Task: estimate the r2SCAN+rVV10 result for monoclinic CrO2Cl2 (space group P2_1, monoclinic).
Answer: nearest neighbours (Cr–O) 1.56 Å and nearest neighbours (Cr–Cl) 2.10 Å

Task: estimate the r2SCAN+rVV10 result for monoclinic FrSb2 (space group C2/m, monoclinic).
Answer: nearest neighbours (Sb–Sb) 2.84 Å and nearest neighbours (Fr–Sb) 4.00 Å

Q: What does r2SCAN give for tetragonal GaNbLa (space group P4/nmm, tetragonal)?
A: The nearest neighbours (Nb–Ga) is 2.80 Å and the nearest neighbours (La–Ga) is 3.08 Å.

Q: What does r2SCAN give for tetragonal Zn3CoTi4 (space group P4/mmm, tetragonal)?
A: The nearest neighbours (Ti–Co) is 2.58 Å and the nearest neighbours (Ti–Zn) is 2.71 Å.